Computed values

Si$_{27}$C$_{18}$O$_{45}$H$_{54}$ model of organosilicate glass (SiCOH) with a methyl-to-silicon ratio of 2:3, one H2O molecule, at the bottleneck in one periodic cell, closest contact 2.07 Å between H of the gas and O of the glass, opening centred 1.61 Å from the nearest atom of the undisturbed structure
functional: rev-vdW-DF2 on r²SCAN+rVV10 geometries
remark: not checked against measurements; the glass is a bond-switching model; a lower path may be missing
permeation barrier (highest point on the lowest-barrier path through the glass, relative to the free gas): -0.06 eV
energy barrier for diffusion along the easiest path through the glass (highest point minus lowest-energy site): 0.33 eV

4H-SiC in P63mc, Mo on Si's site, 4H polytype, quasi-cubic (k) Si site, charge +2, no free-carrier scattering, 1e20 defects/cm³
functional: PBEsol (partly with r²SCAN force constants) + T-matrix and Boltzmann transport
remark: the same calculation in r2SCAN missed its lab check on dopants that give free carriers; the defect's scattering is probably a little low; from a small supercell, whose images affect the defect strongly
lattice thermal conductivity perpendicular to the c axis at room temperature: 161 W m-1 K-1
lattice thermal conductivity along the c axis at room temperature: 142 W m-1 K-1

one Cu atom on unsupported monolayer h-BN with one missing B atom, at its landing site
functional: r²SCAN+rVV10
Bader charge of Cu: 1.04 e
Hirshfeld atomic spin moment, Cu: 0.83 Bohr magnetons
total spin magnetic moment: 2 Bohr magnetons
shortest Cu-N distance: 1.81 Å

gas-phase reaction MoCpMe(CO)3 + NH3 → MoMe(NH2)(CO)3 + CpH
functional: CCSD(T)//PBE0-D3(BJ)
remark: not checked against measurements
enthalpy change of the reaction at 298 K: 220.1 kJ mol⁻¹

monoclinic P21/c ZrO$_{2}$ with 6.25% cation-site Lu doping and 1.56% of O sites vacant for charge compensation, in-plane lattice fixed to the polar phase's (001) plane at +2% biaxial strain, most stable orientation of this phase, one Zr$_{30}$Lu$_{2}$O$_{63}$ special quasirandom structure
functional: r²SCAN+rVV10
remark: not checked against measurements
shortest lattice parameter of the pseudocubic cell: 5.168 Å
middle pseudocubic lattice parameter: 5.172 Å
pseudocubic long-axis length: 5.380 Å

shorted FeCAP made of (001)-oriented Pca21 Hf$_{0.5}$Zr$_{0.5}$O$_{2}$ and (111)-oriented, titanium-terminated TiN electrodes, 10 cation layers, ordered alloy, rock-salt TiN strained to match the film, abrupt interfaces, single domain, polarization referenced to cubic fluorite
functional: LDA on r²SCAN+rVV10 geometries
remark: the same calculation in HSE06 missed its lab check; the film became distorted at an interface
Φ$_{n}$ (P pointing away from the interface): 0.66 eV
electron injection barrier at the electrode to which the polarization points: 0.41 eV
depth of the valence-band maximum below the electrode Fermi level (P away from the interface): 3.31 eV
E$_{F}$ − E$_{V}$ at the interface that the polarisation points towards: 3.56 eV

diamond (C), hydrogen interstitial defect, uncharged, spin magnetic moment 1 μ$_{B}$
functional: HSE06 (partly with r²SCAN force constants) + T-matrix and Boltzmann transport
remark: the same calculation in r2SCAN missed its lab check; leaves out scattering by the defect's spin or reorientation; from a small supercell, whose images affect the defect strongly
defect concentration for a 10% reduction in lattice thermal conductivity at room temperature: 5.9e+18 cm^-3
defect concentration for a 50% reduction in lattice thermal conductivity at room temperature: 1.1e+20 cm^-3

H interstitial near where Al$_{2}$O$_{3}$ meets the (0001) face of GaN, Al$_{2}$O$_{3}$/GaN(000$\bar{1}$) (N face) interface 2, 3.5 Å into the GaN, 1 N bonded at q = +1, 3 Ga bonded at q = -1
functional: HSE06 hybrid DFT
remark: one site in one model; its depth differs with its charge
total spin magnetization in charge state +1: 0.00 Bohr magnetons
shortest interatomic distance from the H atom to a bonded neighbour, N, charge state +1: 1.014 Å
Q(H) from IAO analysis, charge state +1: 0.27 e

Ir(EtCp)(cod) adsorbed on Al/Ir-terminated IrAl(110) precovered with 4.5 Al per nm², 1.79 nm² cell, cod: 1,5-cyclooctadiene
functional: r²SCAN+rVV10//rev-vdW-DF2
remark: the same calculation in rev-vdW-DF2 missed its lab check on clean surfaces; it binds differently on the clean surface
E$_{ads}$ − E$_{ads}$(clean surface), positive if weaker: -1.99 eV

GaAs in F$\bar{4}$3m, ordered alloy with Zn substituting for 1 of 8 Ga atoms, electrically neutral F$\bar{4}$3m cell of Ga$_{7}$ZnAs$_{8}$, tensile test along [111], fully relaxed apart from the imposed strain
functional: HSE06 on r²SCAN geometries
remark: not checked against measurements; a rough estimate, from a coarse k-mesh; earlier instabilities weren't tested
tensile σ$_{ideal}$ (estimated at r2SCAN ε$_{peak}$): 13.3 GPa

Mo at the (10-12)[1-210] symmetric tilt grain boundary in hcp Ru, substituting for Ru, 2.92 solute atoms per nm²
functional: r²SCAN + Landauer transport
remark: this method missed its lab check on pure metals' clean boundaries; may not be converged
additional specific resistance due to the solute: -0.006 fΩ m²
specific resistance: 0.538 fΩ m²
R̄: 48.4 %
conductance per area from the Landauer formula: 0.8980 ×10¹⁵ S/m²

a-In–Ga–Zn–O with cation ratio In:Ga:Zn = 4:1:1, O atom (bonded to 2 In and 1 Ga at 1.87 to 2.12 Å), defect-free quenched configuration #3
functional: r²SCAN with semicore states
remark: such values missed their lab check; a learned potential made the glass
¹⁷O QCC (C_Q): 5.40 MHz